Computed values

| Compound | Space group | System | Theory | Remark | Result |
|---|---|---|---|---|---|
| TaNb2VO10 | No. 6 | under uniaxial strain of -1.5% in the [100] direction | LAK | - | computed energy gap 1.88 eV |
| lanthanum yttrium oxide (LaYO3) | No. 164 | - | HSE06@PBE | - | computed energy gap 5.77 eV |
| α-zirconium | - | - | GGA-PBEsol | - | density of states N(E) averaged over approximately E_F ± 0.2 eV 1.021 states/eV per atom; average band velocity magnitude at E_F 3.343 10⁵ m/s |
| Ba2HfRuO6 | P4/mmm | +1.6% biaxial strain in the (001) plane | HSE03 | not the ground state; doubtful: the k-mesh, or the interpolation on it, may be too coarse | highest spin magnetic moment among all atomic sites 1.575 μB |
| Sn2GeSe6 | P-31m | -1.2% biaxial strain in the (0001) plane | LDA | - | strain energy E_s 2.969 meV atom⁻¹; mean in-plane stress σ_∥ (positive = tensile) -1.699 GPa |
| Al2PAs | R3m | -1.5% biaxial strain in the (0001) plane | GGA-PBEsol | - | strain energy E_s 5.449 meV atom⁻¹; mean in-plane stress σ_∥ (positive = tensile) -2.691 GPa |
| FeCoF4 | No. 65 | under uniaxial strain of -1.6% in the [010] direction | GGA-PBE | - | mean atomic volume 12.2 Å³ per atom |
| YScAl2N4 | No. 10 | biaxial ε_∥ = -1.5%, (001) plane | GW (G0W0@PBE) | - | computed lowest direct band-gap energy E_dir 1.409 eV |